Calculated properties

Task: estimate the r²SCAN result for the Be_{i}–B_{Ga} pair in wurtzite GaN (charge 0, C1 but nearly Cs symmetry, local vibrational mode: the 10th highest of 13, in a phonon gap) (remark: its lab check passed, but had no case like this).
Answer: ω_harm 457 cm^-1 and harmonic wavenumber ν̃ after ¹¹B → ¹⁰B isotope substitution of the defect boron atom 460 cm^-1

Q: What does ωB97M-V/SMD//B3LYP-D4 give for the aqueous cleavage of the Si-O bond of Si((CH2)3NH2)(OH)2-OSiH3 (a cluster model of a low-k film or a silane's monolayer) by acid hydrolysis with H3O⁺ (associative attack at 1 molar etchant, with 3 more water molecules included explicitly) (remark: this method missed its lab check)?
A: The ΔGRC relative to isolated reactants (T = 25 °C) is -31.3 kJ/mol, the relative free energy ΔG of the adduct IM1 at 25 °C (separated reactants taken as zero) is 18.8 kJ/mol, the free energy of intermediate 2 (an adduct) with respect to the isolated reactants at 25 °C is 57.8 kJ/mol and the relative free energy of the product complex (PC) at 25 °C, with the sum of the isolated reactants set to zero is -13.9 kJ/mol.

Task: estimate the HISS result for Mg on Si's site next to Si on C's site in 4H-SiC (space group P63mc) (on the quasi-cubic site of C and the quasi-cubic site of Si, net spin 1 μB at charge -1 and 0 μB at charge -2) (remark: the pair isn't bound at some charges; such values missed their lab check).
Answer: photon energy of vertical emission on electron capture at charge -1, if radiative 0.59 eV, Franck-Condon photoionization energy for electron release from charge -2 1.33 eV, vertical emission energy for recombination of a valence band hole with the defect in charge state -2 2.35 eV and E_opt (vertical), hole photoionization to the valence band from charge -1 3.09 eV

Task: estimate the ωB97M-V/SMD//B3LYP-D4 result for the transformation of S(O)2(OH)(OOH) plus SiH2(OH)(SiH3) into H2SO4 plus SiH2(OH)(OSiH3) under aqueous conditions (in pure water, 1 M undissociated molecules, continuum solvation only) (remark: checked against only a few measurements).
Answer: ΔG_rxn at 25 °C -559.2 kJ/mol and electronic energy of reaction -565.2 kJ/mol

Task: estimate the PBEsol on r2SCAN+rVV10 geometries result for a free-standing (101) film of 6 cation layers cut from tetragonal (P42/nmc) ZrO2 (indexed on a 3.6 × 3.6 × 5.2 Å cell, bare, doped with 2 Nd for Zr and 1 O vacancy per 45 Å² cell, dopants in the outermost cation layer) (remark: not checked against measurements).
Answer: E_sol(Nd), hexagonal Nd2O3 consumed, monoclinic ZrO2 released -0.898 eV per Nd and doping-induced shift of the dopant-side vacuum level relative to the far-side vacuum level -0.28 eV

Task: estimate the r²SCAN result for one excess Ir atom in hydrogenated a-Si with 10% H (average of the lowest-energy sites of the cells) (remark: not checked against measurements; a learned potential made the glass; an electronic state is unsure).
Answer: charge-state transition level (0/+1) referenced to the VBM 0.33 eV and charge-state transition level (-1/0) referenced to the VBM 0.68 eV

Q: What does RPBE on rescaled rev-vdW-DF2 geometries give for diffusion of subsurface P toward the Cu(100) surface (1.7 P atoms/nm², from the most stable site 2.15–4.3 Å below the surface to the most stable surface site) (remark: not checked against measurements; the saddle leads to a state with a displaced host atom)?
A: The ZPE-uncorrected overall barrier is 0.17 eV.

Q: What does ωB97M-V/SMD//B3LYP-D4 give for the aqueous cleavage of the Ge-O bond of Ge(OH)3-OGe(OH)3 (a cluster model of GeO2) by water (1 further explicit water, in pure water, associative path) (remark: this method missed its lab check; in ωB97M-V/SMD it lies below a neighboring minimum, so is no barrier from that side)?
A: The ΔG‡(TS1) vs. separated reactants (Ge–O formation, 25 °C) is 28.9 kJ/mol.

Q: What does GGA-PBEsol give for the band of the O-H stretch of hydrogen-bonded OH bonded to two Hf (one mode per cell) at the reacting site after the step O-H* + SiH3(NSi2H6) → O-SiH3* + disilazane on hydroxylated monoclinic HfO2(-111), with 2.3 terminal OH and 2.3 bridging OH per nm² (1.3 nm² cell) (remark: not checked against measurements; the product may have lower forms)?
A: The per-cell infrared absorption intensity for light polarized normal to the surface is 35 km/mol.

Q: What does r2SCAN on HSE06 geometries give for the Cu_{i}–Mg_{Al} pair in α-Al2O3 (space group R-3c) (charge -1, spin 1/2, about C3 symmetry, nucleus: O with 3 Al at 1.79 to 1.85 Å and 1 Mg at 2.20 Å, 1.79 Å from the atom with the most spin, mean of 3 alike) (remark: this charge is never the stable one)?
A: The CQ(¹⁷O) is 2.70 MHz and the ∫(ρ↑ − ρ↓) dV over the atom's Voronoi cell is 0.015 electrons.

Task: estimate the PBEsol ΔSCF on r2SCAN geometries result for an O atom (bonded to 2 Al at 1.81 to 1.84 Å and 1 Mo at 2.16 Å; 2.7 Å from the defect's centre; 1.9 Å into the amorphous Al2O3 from the electrode's outer plane) at interstitial O (1.1 Å outside the electrode's outer plane) in a stack of Mo(110)/a-Al2O3/Mo(110) MIM structure with 6.2 added oxygen atoms per nm² (remark: atoms' shifts narrowly missed their lab check; one small model of the interface; the stack has a lower, rebuilt form; the oxide's binding energies are probably too high).
Answer: O 1s BE (vs. EF, calibrated to one measured line) 530.63 eV

Q: What does ωB97M-V//ωB97X-D3(BJ) give for the gas-phase ligand exchange RhH(CO)4 + SiH3N(CH3)2 → Rh(N(CH3)2)(CO)4 + SiH4 (remark: not checked against measurements; DFT didn't confirm the whole path; part of the path wasn't followed, so the barrier may be higher)?
A: The ΔH‡ (298 K, singlet, vs. separated reactants) is 182.1 kJ/mol.

Q: What does ωB97M-V//ωB97X-D3(BJ) give for gaseous Ni(Me-amd)(SiH3) (Me-amd: N,N'-dimethylacetamidinate) (remark: the singlet is spin-contaminated, so the true gap may be twice this)?
A: The ES − ET is 24.5 kJ/mol.

Task: estimate the r2SCAN-D4//ωB97X-D3(BJ) result for the gas-phase ligand exchange SiHF3 + BH3 → SiH2F2 + BH2F (remark: not checked against measurements).
Answer: ΔHr(T = 298 K) 10.9 kJ/mol

Task: estimate the result of a collision-limit estimate on CCSD(T)//PBE0-D3(BJ) for the gas-phase reaction Sn(allyl)Me3 → SnMe3 + allyl (remark: not checked against measurements; the program warned about an electronic state).
Answer: log₁₀ of the upper-bound high-pressure-limit rate coefficient in s⁻¹ at 400 °C 0.4

Task: estimate the HSE06 ΔSCF on r2SCAN geometries result for an In atom (neighbours O at 2.15, 2.17, 2.22 and 2.43 Å; H at 1.73 Å; nearest metal Ga at 3.17 Å; 1.73 Å from the defect) at an O vacancy holding two H (charge 0; as two H on metals; the missing O was bonded to 3 In and 1 Ga; nearest metals Ga at 1.8 Å, In at 2.3 Å, In at 2.4 Å, In at 2.5 Å and In at 3.6 Å) in amorphous phase of In-Ga-Zn-O with 10:1:1 cation stoichiometry (remark: not checked against measurements; a learned potential made the glass; includes a lasting rearrangement of the glass).
Answer: In 3d core-level binding energy shift relative to the In average in the defect-free film 0.38 eV

Q: What does HSE give for interstitial Cu near the interface of SiO2 on Si0.75Ge0.25(001) strained to Si (2.3 Å into the Si0.75Ge0.25 from interface 2, bonded to 1 Ge + 5 Si at charge +1, Fermi level at the VBM of Si0.75Ge0.25, against fcc Cu) (remark: one site in one model; a hybrid's energy for a metal is a doubtful reference; not checked against measurements)?
A: The defect formation energy in charge state +1 is 0.89 eV.

Q: What does DD-PBE0 on HSE06 geometries give for the Zn_{Al}–Mg_{Al} pair in w-AlN (charge +1, spin 3/2, about C1 symmetry, nucleus: Al with 4 N at 1.87 to 1.91 Å, 1.91 Å from the atom with the most spin, mean of 2 alike) (remark: the ground state is unsure; the isotropic part lacks core polarization)?
A: The ²⁷Al isotropic hyperfine coupling constant is -8.45 MHz and the ²⁷Al anisotropic hyperfine constant b (A∥ = a + 2b) is 0.37 MHz.

Q: What does HSE06 ΔSCF on r2SCAN geometries give for a random atom in amorphous In-Ga-Zn oxide (In:Ga:Zn = 1:4:1) (defect-free) (remark: not checked against measurements; a learned potential made the glass)?
A: The maximum ΔEB(O 1s) over 64 sites, referenced to the mean for O in the defect-free film is 1.12 eV, the intersite spread in the chemical shift of the O 1s photoelectron binding energy (1σ, 64 sites) is 0.44 eV, the O 1s XPS binding energy shift from the oxygen average of the defect-free film, mean of the 12 sites coordinated to 2 Ga and 1 Zn is -0.02 eV, the O 1s ⟨ΔEb⟩ over the 14 sites with bonds to 3 Ga (zero at the mean O binding energy of the film without defects) is 0.07 eV, the O 1s XPS binding energy shift from the oxygen average of the defect-free film, mean of the 3 sites coordinated to 3 Ga and 1 Zn is 0.21 eV and the O 1s XPS binding energy shift from the oxygen average of the defect-free film, mean of the 15 sites coordinated to 1 In and 2 Ga is -0.10 eV.

Q: What does LDA give for antipolar orthorhombic (Pbca) ZrO2 with Gd on 12.5% of the cation sites and compensating vacancies on 3.12% of the O sites (clamped to the polar phase's (001) plane at -2% biaxial strain, in its own lowest orientation, one quasi-random Zr28Gd4O62 cell) (remark: not checked against measurements; 4f levels left out)?
A: The theoretical Eg (counting any defect levels) is 3.67 eV.

Q: What does RPBE on r2SCAN geometries give for Sc migration by the vacancy mechanism in TiC (space group Fm-3m) (on Ti's site, paired with a vacancy of Ti) (remark: not checked against measurements; an upper bound; a lower path may be missing; activation energies built on it missed their lab check)?
A: The activation energy for migration in three dimensions is 6.00 eV and the highest transition-state energy among the impurity hops, referenced to the ground-state impurity–vacancy complex is 3.63 eV.

Task: estimate the r²SCAN result for an O atom (bonded to 4 In; 3.42 Å from the defect) at an O vacancy (charge +2; the missing O was bonded to 3 In; nearest metals In at 2.2 Å, In at 2.3 Å, In at 2.5 Å, In at 3.4 Å and In at 3.4 Å) in amorphous In-Ga-O with In:Ga = 2:1 (remark: such values missed their lab check; a learned potential made the glass).
Answer: NQCC C_Q for ¹⁷O -2.44 MHz and EFG asymmetry parameter η 0.40

Task: estimate the r2SCAN+rVV10 on rescaled r2SCAN geometries result for the F_{i} defect in Mo2C (space group Pbcn) (additional low-energy F_i geometry, neighbours Mo ×6 and C ×5, nearest pristine-lattice Mo site at 1.87 Å) (remark: not checked against measurements).
Answer: relative energy E_rel with respect to the site most favoured by r2SCAN (F with 3 Mo and 1 C neighbours, no zero-point correction) 0.08 eV

Task: estimate the DLPNO-CCSD(T)/CBS//B3LYP-D4 plus ωB97M-V/SMD solvation result for the aq. reaction forming ZrF2Cl(OH) plus Zr(OH)4 from HCl plus Zr(OH)3(OZrF2(OH)) (in pure water, 1 M undissociated molecules, continuum solvation only) (remark: checked against only a few measurements).
Answer: ΔG_rxn at 25 °C -13.9 kJ/mol

Task: estimate the GGA-PBEsol result for the band of the O-H stretch of hydrogen-bonded OH bonded to Si (mixed with the antisymmetric C-H stretch of CH3 bonded to N; C-H stretch of CH3 bonded to N; the lower in wavenumber of 2 such; one mode per cell) at the reacting site after the step O-H* + Mo(NMe2)4 → O-Mo(NMe2)3* + HNMe2 on (101) surface of α-cristobalite SiO2 with 4.9 Q³ silanols/nm² (computational cell 1.6 nm² in area) (remark: the product may have lower forms).
Answer: average interatomic distance in the bonds that stretch 1.037 angstrom

Task: estimate the r2SCAN with half a core hole result for an O atom (neighbours Ga at 1.85 Å (which has 4 O), Zn at 1.93 Å (4 O), Zn at 1.94 Å (4 O)) in amorphous Ga-Zn-O with Ga:Zn = 1:2 (melt-quench model no. 7, without defects, 1 eV smearing, energy calibration from the experimental ZnO peak position) (remark: such values missed their lab check; a learned potential made the glass).
Answer: O K-edge absorption onset at a cross section of 0.25 Mb 532.20 eV, absorption-weighted mean photon energy ⟨E⟩ at the O K edge from 528 to 548 eV 538.82 eV, O K-edge NEXAFS peak position (1st of 2) 536.7 eV and absorption peak position E_peak at the O K edge (peak 2 of 2) 542.0 eV

Task: estimate the r²SCAN result for PtAl2 (space group Fm-3m) (remark: not checked against measurements).
Answer: area-normalised bulk conductance in the ballistic limit ([1-10] direction, 300 K) 0.890 ×10¹⁵ S/m²

Q: What does rev-vdW-DF2 on r2SCAN+rVV10 geometries give for the reaction Si-O + H2S → Si-SH + H-O of one molecule with one Si-O bond in borophosphosilicate glass (Si28B6P4O75, B:P:Si = 3:2:14) (mean of representative bonds, n = 3) (remark: the same calculation in r2SCAN+rVV10 missed its lab check on reaction energies; the glass is a bond-switching model)?
A: The reaction energy ΔE referenced to the isolated molecule and the bare glass, negative if favorable is 1.38 eV.

Q: What does ωB97M-V/C-PCM//B3LYP-D4 give for the Si–N scission of a water-solvated silicon nitride cluster (Si(NH2)(OH)2-N(SiH3)2) by HF in combination with the H3O⁺ cation (3 extra explicit H2O, [preassociated etchant] = 1 M, associative mechanism) (remark: this method missed its lab check)?
A: The ΔGRC relative to isolated reactants (T = 25 °C) is -29.9 kJ/mol.

Q: What does HSE give for the Cu_{Zn} defect in zincblende ZnS (remark: a further charge may be stable; this method missed its lab check)?
A: The highest stable charge state is 0.00 e and the lowest stable defect charge state is -1 e.

Task: estimate the r2SCAN ΔSCF on r2SCAN+rVV10 geometries result for a Cl atom (bonded to Si; accepting 2 H bonds from O) of intact adsorbed Si2Cl6 on β-Si3N4(0001) with 6.0 OH and 6.0 NH per nm² (coverage 0.67 per nm²) (remark: not checked against measurements; the surface is metastable, as it has a lower form; partly dissociated, with a bond stretched by over 18%; a bond of the surface opens).
Answer: ΔBE(Cl 2p3/2) vs. Cl bonded to Si in Si2Cl6(g) -2.69 eV, initial-state component of the Cl 2p3/2 binding energy shift with respect to Cl bound to Si in gaseous Si2Cl6 -1.36 eV and final-state contribution to the Cl 2p3/2 core-level shift relative to Cl bonded to Si in gas-phase Si2Cl6 -1.33 eV

Task: estimate the RPBE//rev-vdW-DF2 result for Co(CO)4 on Co/Si-terminated CoSi(100) with 6.8 preadsorbed Cl atoms/nm² (slab area 1.17 × 10⁻¹⁴ cm² per cell) (remark: the same calculation in rev-vdW-DF2 missed its lab check on clean surfaces; the surface itself rearranges; the layer rearranges into a higher form than its reference, and a lower one may exist; a pose with a barely broken bond is lower; an adsorbed state may be short-lived; it may split as it lands).
Answer: E_ads (negative if bound) 1.12 eV